First-principles data

[r2SCAN+rVV10] AuGe2S2 (C2/m, monoclinic): layer spacing in the crystal = 10.35 Å, shortest contact between layers = 3.55 Å
[r2SCAN with HSE06 band edges] TiMg6O8 (Fm-3m, cubic), hydrogen interstitial defect (H_i): unpaired electrons (charge +1) = 0.00, unpaired electrons (charge 0) = 1